formula & space group & method & remark & alloy formation enthalpy from the Cmcm parent compounds CrCo2 and FeCo2 [meV per atom] \\
\hline
CrFe3Co8 & Cm & DFT (PBEsol) & doubtful: the cell and its end members may not have kept one structure & -18.73 \\